Calculated properties

1. polar orthorhombic HfO₂ (Pca2₁), Ti on the Hf site adjacent to a vacancy on the Hf sublattice: HSE06 (remark: Ti_Hf–v_Hf(+2) can rearrange into a lower defect; the host may rearrange around Ti_Hf–v_Hf(+2); Ti_Hf–v_Hf can rearrange into a lower defect; the host may rearrange around Ti_Hf(+2); v_Hf(0) can rearrange into a lower defect; the host may rearrange around v_Hf(0); v_Hf can rearrange into a lower defect) association energy for Fermi level at the host's own trapped hole's level (> 0 is attractive) 0.62 eV